At the GGA-PBEsol level, the (001) face-centered cubic Cu surface (film thickness 3.6 Å) shows a near-Fermi-level density of states (DOS, window half-width ≈ 0.2 eV) of 0.346 states/eV per atom. At the AM05 level, the Nb-Mo compound NbMo (space group No. 65) shows a near-Fermi-level density of states (DOS, window half-width ≈ 0.2 eV) of 0.646 states/eV per atom and a mean carrier speed at the Fermi energy of 7.413 10⁵ m/s. According to GGA-PBEsol, the (001) B20 AlPt surface (film thickness 4.9 Å) has a near-Fermi-level density of states (DOS, window half-width ≈ 0.2 eV) of 0.385 states/eV per atom. At the GGA-PBEsol level, the (100) face of yttrium ruthenium phosphide YRu2P2 (space group No. 139) (film thickness 6.0 Å) shows a near-Fermi-level density of states (DOS, window half-width ≈ 0.2 eV) of 0.577 states/eV per atom. At the LDA level, the (11-20) surface of HfMoN2 (space group P-6m2) (10.8 Å film) shows a near-Fermi-level density of states (DOS, window half-width ≈ 0.2 eV) of 0.598 states/eV per atom. At the GGA-PBEsol level, a (001) surface slab of yttrium sulfide YS (approximately 11 Å thick, with Gd on the outermost Y sites) shows a near-Fermi-level density of states (DOS, window half-width ≈ 0.2 eV) of 0.915 states/eV per atom, an electron spin polarization in an energy window around E_F of -48.33 % and a largest local spin magnetic moment μ_spin of 6.699 Bohr magnetons. At the PBE+D3(BJ) level, a nanosheet of 1T-TiSe2 (space group No. 164) (3-layer stack) shows a near-Fermi-level density of states (DOS, window half-width ≈ 0.2 eV) of 0.292 states/eV per atom. At the GGA-PBE level, the (010) face of hafnium titanium molybdenum carbide HfTiMo2C4 (space group No. 12) (film thickness 7.8 Å) shows a near-Fermi-level density of states (DOS, window half-width ≈ 0.2 eV) of 0.583 states/eV per atom. According to GGA-PBE, FeB-type HfSi has a near-Fermi-level density of states (DOS, window half-width ≈ 0.2 eV) of 0.231 states/eV per atom. At the GGA-PBE level, a (10-10) film of Pd (about 14 Å thick, with Ru for the outermost Pd) shows a near-Fermi-level density of states (DOS, window half-width ≈ 0.2 eV) of 1.868 states/eV per atom, an electron spin polarization in an energy window around E_F of -24.32 % and a largest local spin magnetic moment μ_spin of 1.534 Bohr magnetons. At the GGA-PBE level, the (100) face of ruthenium cobalt silicide RuCoSi2 (space group No. 4) (film thickness 13.7 Å) shows a near-Fermi-level density of states (DOS, window half-width ≈ 0.2 eV) of 0.466 states/eV per atom, an electron spin polarization in an energy window around E_F of -7.97 % and a largest local spin magnetic moment μ_spin of 0.644 Bohr magnetons. At the PBE+rVV10L level, the Nb-Mo compound Nb3Mo4 (space group No. 12) shows a near-Fermi-level density of states (DOS, window half-width ≈ 0.2 eV) of 0.536 states/eV per atom. At the GGA-PBE level, a (111) film of Ni (about 12 Å thick, with Fe for the outermost Ni) shows a near-Fermi-level density of states (DOS, window half-width ≈ 0.2 eV) of 1.459 states/eV per atom, an electron spin polarization in an energy window around E_F of -71.74 % and a largest local spin magnetic moment μ_spin of 2.590 Bohr magnetons. According to GGA-PBE, the (11-20) InAlNSb surface (space group No. 156) (film thickness 9.7 Å) has a near-Fermi-level density of states (DOS, window half-width ≈ 0.2 eV) of 0.118 states/eV per atom. According to r²SCAN, the Co-Cu compound Co2Cu (space group No. 139) has a near-Fermi-level density of states (DOS, window half-width ≈ 0.2 eV) of 0.759 states/eV per atom, a mean carrier speed at the Fermi energy of 4.249 10⁵ m/s, an electron spin polarization in an energy window around E_F of -62.21 % and a largest local spin magnetic moment μ_spin of 1.891 Bohr magnetons. At the r2SCAN+D3(BJ) level, the (100) face of Ga-Al compound GaAl (space group No. 39) (film thickness 18.3 Å) (remark: doubtful) shows a near-Fermi-level density of states (DOS, window half-width ≈ 0.2 eV) of 0.166 states/eV per atom.